Computed values

Within r2SCAN+rVV10, CaZnS2 in Pmn21 is found to have a formation energy per atom of -1.59 eV/atom.